Computed values

Compound & Symmetry & System & Method & Remark & Defect formation energy [eV] \\
\hline
Li$_{2}$GaAlTe$_{4}$ (lithium gallium aluminum telluride) & I-4 & neutral point defect Li$_{\mathrm{Ga}}$, 32-atom supercell, elemental reference states & DFT (PBE) & - & 1.32 \\
Ba2CuHgS4 & P4/mmm & neutral Hg-on-S antisite (5-fold site), 32-atom cell, from the pure elements & SevenNet-l3i5 (machine-learned potential) & doubtful & 1.64 \\
TiSi$_{5}$C$_{6}$ & P3m1 & neutral point defect V$_{\mathrm{Si}}$ (site 2 of 5), 48-atom supercell, elemental reference states & DFT (PBEsol) & - & 6.94 \\
IrCoSi$_{2}$ (iridium cobalt silicide) & P2$_{1}$ & neutral point defect V$_{\mathrm{Ir}}$, 32-atom supercell, elemental reference states & DFT-LDA & doubtful: it includes the strain energy of another functional's geometry & 1.46 \\
HfSnO4 & Cmmm & neutral Hf-on-Sn antisite, under +1.6% of biaxial strain in the (100) plane ({110} on the underlying tetragonal axes), 24-atom cell, from the pure elements & DFT-LDA & doubtful: it includes the strain energy of another functional's geometry & -5.29 \\
Zr$_{2}$TiN$_{3}$ (zirconium titanium nitride) & P-3m1 & neutral point defect V$_{\mathrm{N}}$ (next to 6 Zr), 24-atom supercell, elemental reference states & MACE-MPA-0 (machine-learned potential) & - & 3.09 \\
NbWSe$_{2}$Te$_{2}$ & P3m1 & neutral point defect V$_{\mathrm{W}}$, 24-atom supercell, elemental reference states & rev-vdW-DF2 & - & 2.76 \\
MoSeTe & P-6m2 & neutral point defect V$_{\mathrm{Te}}$, 24-atom supercell, elemental reference states & DFT-LDA & doubtful: it includes the strain energy of another functional's geometry & 2.53 \\
B2NP & P3m1 & neutral B vacancy (3-fold site), 36-atom cell, from the pure elements & DFT-LDA & doubtful: it includes the strain energy of another functional's geometry & -0.12 \\
Ge$_{4}$SnC$_{3}$ & P3m1 & neutral point defect V$_{\mathrm{Sn}}$, 32-atom supercell, elemental reference states & SevenNet-0 (machine-learned potential) & - & 2.54 \\
ZrTiH$_{2}$ (zirconium titanium hydride) & Pmmm & neutral point defect Zr$_{\mathrm{Ti}}$, 32-atom supercell, elemental reference states & PET-OMat-S (machine-learned potential) & - & -0.10 \\
RuGeS & Pmn2$_{1}$ & neutral point defect V$_{\mathrm{Ge}}$, 24-atom supercell, elemental reference states & DFT (PBE) & - & 3.02 \\
Cu$_{2}$InGaO$_{4}$ (copper indium gallium oxide) & Pmma & neutral point defect V$_{\mathrm{In}}$, 32-atom supercell, elemental reference states & DFT (PBEsol) & - & 5.62 \\
C15 SrPd$_{2}$ & - & neutral point defect V$_{\mathrm{Sr}}$, 24-atom cell, Pd-rich growth conditions & PET-OMat-S (machine-learned potential) & - & -0.33 \\
GaAlO3 & R32 & neutral Al-on-Ga antisite, 40-atom cell, from the pure elements & DFT (PBE) & doubtful: it includes the strain energy of another functional's geometry & -3.17 \\
La4BiSb3 & Pm-3m & neutral La vacancy (next to 6 Sb), 32-atom cell, from the pure elements & r2SCAN meta-GGA & - & 6.12 \\
CrTaSe$_{4}$ (chromium tantalum selenide) & P-6m2 & neutral point defect F$_{\mathrm{i}}$, 24-atom supercell, elemental reference states & rev-vdW-DF2 & doubtful & -1.33 \\
delafossite ScCuO$_{2}$ & R-3m & neutral point defect V$_{\mathrm{Cu}}$, 28-atom supercell, elemental reference states & DFT (PBEsol) & - & 1.30 \\
Zr$_{2}$RuC (zirconium ruthenium carbide) & P6$_{3}$/mmc & neutral point defect Zr$_{\mathrm{i}}$, 32-atom supercell, elemental reference states & MACE-MPA-0 (machine-learned potential) & doubtful: the cell's symmetry or starting geometry may have kept it from a lower structure & 2.52 \\
TaNb$_{3}$S$_{4}$Se$_{4}$ & P3m1 & neutral point defect V$_{\mathrm{Nb}}$ (site 1 of 3), 36-atom supercell, elemental reference states & PET-OMAD-S (machine-learned potential) & doubtful: it includes the strain energy of another functional's geometry & 5.10 \\
Ni$_{8}$GeSi$_{3}$ & Pm & neutral point defect V$_{\mathrm{Si}}$ (site 3 of 3), 24-atom supercell, elemental reference states & DFT (PBEsol) & - & 2.49 \\
SrCu$_{2}$O$_{3}$ (strontium copper oxide) & Cmmm & neutral point defect Li$_{\mathrm{i}}$, 36-atom supercell, elemental reference states & WC & doubtful: it includes the strain energy of another functional's geometry & -1.71 \\
Ge$_{3}$C & P3m1 & neutral point defect Ge$_{\mathrm{C}}$ (site 1 of 2), 32-atom cell, Ge-rich growth conditions & DFT (PBEsol) & doubtful: it includes the strain energy of another functional's geometry & 0.54 \\
In$_{4}$PAs$_{2}$Sb & Pm & neutral point defect V$_{\mathrm{In}}$ (next to 3 As and 1 Sb), 32-atom supercell, elemental reference states & DFT (PBEsol) & doubtful & 1.93 \\